Simulation summary

We ran TM on a (110)-oriented surface of tetragonal TaMo₈ in I4/mmm, tetragonal (13.3 Å thin film) and found that its vacuum work function is 4.60 eV.
When triclinic CoRh₃Sb₈ in P1, triclinic is calculated with PET-OMat-S (machine-learned potential), the shear sound speed (polycrystalline) is 2.503 km s⁻¹ and the θ_D^el is 296.1 K.
We ran HSE06 hybrid DFT on the (110) surface of MnCo2Al in Fm-3m (6.0 Å film) and found that its computed band gap E_g is 0.00 eV.
When a neutral Se-on-Y antisite (next to 3 S and 3 Se) in Y6Se2S3 in P-1 (33-atom cell) is calculated with r²SCAN+D3(BJ), the N(E) within ~0.4 eV of E_F is 0.547 states/eV per atom.
We ran WC on a (100)-oriented surface of tetragonal NbPd₄ in I4/m, tetragonal (9.4 Å thin film) and found that its computed band gap E_g is 0.00 eV.
We ran HSE06 hybrid DFT on a (100)-oriented surface of tetragonal KCuFCl₂ in I4/mcm, tetragonal (10.5 Å thin film) and found that its N(E) within ~0.2 eV of E_F is 0.163 states/eV per atom.
We ran HSE06 hybrid DFT on Cd substituting for Zn (site 1 of 6) in AgZn3InS5 in P1 (1 in 12) and found that its a is 6.484 angstrom, its lattice constant b is 6.869 angstrom, its c-axis lattice parameter is 10.47 angstrom, its average distance from the dopant site to its 4 nearest neighbors is 2.524 angstrom and its volumetric strain based on volume per atom is 1.236 %.
When Zr3Rh2PdAlIn2 in Amm2 is calculated with SevenNet-l3i5 (machine-learned potential), the shear sound speed (polycrystalline) is 1.480 km s⁻¹ and the θ_D^el is 186.6 K.
In experiments on undoped ZnTe (F-43m), the band gap is 2.28 eV (298 K). We ran GGA-PBEsol on Mn substituting for Zn in ZnTe in F-43m (1 in 16) and found that its computed largest energy gap near the Fermi level is 1.115 eV and its computed energy gap between occupied and unoccupied states is 1.115 eV.
When a neutral Pt antisite on the Au site (Pt_Au) in tetragonal BaMg₂PtAu in I4mm, tetragonal (25-site supercell, all Δμ = 0 relative to the elemental phases) is calculated with HSE06 hybrid DFT (remark: doubtful: it includes the strain energy of another functional's geometry), the formation energy is -0.57 eV.
We ran GGA-PBEsol on a neutral Ga vacancy (V_Ga) in trigonal BaSrPd₂Ga₂ in P3̄m1, trigonal (24-atom simulation cell) and found that its N(E) within ~0.4 eV of E_F is 0.641 states/eV per atom.
When I incorporated on the Se sublattice (I_Se) in trigonal Bi₄SeS in P3̄m1, trigonal (1 out of 6) is calculated with vdW-DF3-opt1, the N(E) within ~0.4 eV of E_F is 0.458 states/eV per atom.
Experimentally, SnO2 (P42/mnm) has an electron affinity of 4.3 eV. We ran HSE06 hybrid DFT on a (001)-oriented surface of orthorhombic SnO₂ in Pnma, orthorhombic (5.6 Å thin film) and found that its electron affinity χ is 5.99 eV.
We ran AM05 on a neutral Br vacancy (V_Br) (site 3 of 3) in monoclinic Sr₄BiBr₅ in C2/m, monoclinic (30-atom simulation cell) (remark: doubtful: a missing or small moment may come from starting with too little spin, or none) and found that its cell spin magnetic moment is 0.000 Bohr magnetons and its largest local spin magnetic moment μ_spin is 0.000 Bohr magnetons.
We ran r2SCAN meta-GGA on a (010)-oriented surface of monoclinic YSc₅P₆ in C2/m, monoclinic (11.3 Å thin film) and found that its N(E) within ~0.2 eV of E_F is 0.191 states/eV per atom.
When triclinic Co₄Cu₃PtNi₆ in P1, triclinic is calculated with GGA-PBEsol, the magnetization M is 0.74 Bohr magnetons per atom.
We ran r²SCAN+D3(BJ)-ATM on a neutral Zn antisite on the Cd site (Zn_Cd) (site 3 of 4) in monoclinic MgCd₄Zn₃S₈ in Cm, monoclinic (32-site supercell, all Δμ = 0 relative to the elemental phases) and found that its formation energy is -0.38 eV.
When Y4Mg6Si3Ge in P1 is calculated with r2SCAN meta-GGA, the N(E) within ~0.4 eV of E_F is 0.451 states/eV per atom and the alloy formation enthalpy from the C2/m parent compounds Y₂Mg₃Si₂ and Y₂Mg₃Ge₂ is 1.258 meV per atom.
We ran TPSS on a neutral Te vacancy (V_Te) (next to 4 Cd) in monoclinic Cd₃Hg₂Se₂Te₃ in Cm, monoclinic (30-atom simulation cell) and found that its computed largest energy gap near the Fermi level is 0.878 eV and its computed energy gap between occupied and unoccupied states is 0.878 eV.
When a neutral Y vacancy (V_Y) (site 3 of 3) in monoclinic Y₅S₇ in C2/m, monoclinic (S-rich case, periodic cell with 36 atoms) is calculated with GGA-PBEsol, the formation energy is -0.98 eV.
We ran DFT-LDA on a nanosheet of Ca₂MnI₆ and found that its electron affinity χ is 4.14 eV.
We ran HSE06 hybrid DFT on Ge incorporated on the As sublattice (Ge_As) in a sheet of AsP (12.5% Ge doping) (remark: doubtful) and found that its computed largest energy gap near the Fermi level is 1.189 eV.
We ran DFT-LDA on neutral interstitial In (Inᵢ) in trigonal BaInTeO₆ in P312, trigonal (27-site supercell, all Δμ = 0 relative to the elemental phases) (remark: doubtful: it includes the strain energy of another functional's geometry) and found that its formation energy is -6.57 eV.
When Ga incorporated on the Si sublattice (Ga_Si) in tetragonal HfSn₂SiO₈ in I4̄m2, tetragonal (1 out of 4) is calculated with r²SCAN-L, the cell spin magnetic moment is 1 Bohr magnetons and the largest local spin magnetic moment μ_spin is 0.077 Bohr magnetons.
We ran WC on WCo8 in I4/mmm and found that its N(E) within ~0.4 eV of E_F is 1.304 states/eV per atom, its spin polarisation near the Fermi level is -47.05 % and its largest local spin magnetic moment μ_spin is 1.311 Bohr magnetons.
When In incorporated on the Ga sublattice (In_Ga) (site 5 of 5) in monoclinic Ga₅Al₂Sb₇ in Cm, monoclinic (1 out of 15) is calculated with GGA-PBEsol, the substitutional energy is 0.17 eV.
When a (101̄0)-oriented surface of rhombohedral BaPd₂Au in R3̄m, rhombohedral (5.3 Å thin film) is calculated with MS-B86bl, the computed band gap E_g is 0.00 eV.
We ran SevenNet-l3i5 (machine-learned potential) on a neutral Ni vacancy (V_Ni) (site 5 of 5) in tetragonal MnFeNi₁₄ in P4/mmm, tetragonal (32-site supercell, all Δμ = 0 relative to the elemental phases) and found that its formation energy is 1.30 eV.
When Li incorporated on the Ga sublattice (Li_Ga) in tetragonal Ti₂ZnGa in P4/mmm, tetragonal (1 out of 8) is calculated with GGA-PBEsol, the N(E) within ~0.4 eV of E_F is 0.893 states/eV per atom.
When a (112̄0)-oriented surface of rhombohedral PtNi₃ in R3̄m, rhombohedral (5.2 Å thin film) is calculated with DFT-LDA, the magnetization M is 0.61 Bohr magnetons per atom.
When tetragonal W₄Pt₅Cu in P4/mmm, tetragonal is calculated with r2SCAN meta-GGA, the N(E) within ~0.2 eV of E_F is 0.601 states/eV per atom.
We ran r²SCAN+D3(BJ) on monoclinic HfTiS₂Se₂ in C2/m, monoclinic and found that its N(E) within ~0.4 eV of E_F is 0.287 states/eV per atom.